{"compound": "ScAu4In", "space_group": "C2/m", "method": "r²SCAN", "states at the Fermi level [per eV per atom]": 0.32}
{"compound": "Ba4TeSe2S", "space_group": "Imma", "method": "r²SCAN+rVV10", "electrons per atom (filled shells, Ba 5p)": 6.0, "band centre from the valence band top (filled shells, Ba 5p) [eV]": -12.14, "electrons per atom (filled shells, Te 5s)": 1.8, "band centre from the valence band top (filled shells, Te 5s) [eV]": -9.08, "electrons per atom (filled shells, Te 5p)": 5.4, "band centre from the valence band top (filled shells, Te 5p) [eV]": -0.81}
{"compound": "Sr3Al3Ge2", "space_group": "Cmcm", "method": "r²SCAN", "states at the Fermi level [per eV per atom]": 0.33}
{"compound": "CaYPdPt", "space_group": "Amm2", "method": "r²SCAN", "interband ε2 (0.5 eV)": 25, "interband ε2 (0.75 eV)": 28, "interband ε2 (1 eV)": 15, "interband ε2 (1.25 eV)": 23, "interband ε2 (1.5 eV)": 24, "interband ε2 (2 eV)": 14}
{"compound": "Fe6RhPt", "space_group": "P4/mmm", "method": "r²SCAN", "colour CIELAB (L*)": 80, "colour CIELAB (a*)": 0.00, "colour CIELAB (b*)": 4, "colour CIELAB (C*)": 4}
{"compound": "C9H8ClCoN3O3", "space_group": "Cc", "method": "HSE06", "theoretical least direct gap [eV]": 3.57}
{"compound": "Mg6CrS8", "space_group": "Fm-3m", "method": "r²SCAN", "mean Bader charge (Mg) [e]": 1.71, "mean Bader charge (Cr) [e]": 1.42, "mean Bader charge (S) [e]": -1.46}
{"compound": "Y3Al4Ge2", "space_group": "C2/m", "method": "r²SCAN", "permittivity at 633 nm (ε1)": -0.55, "permittivity at 633 nm (ε2)": 26}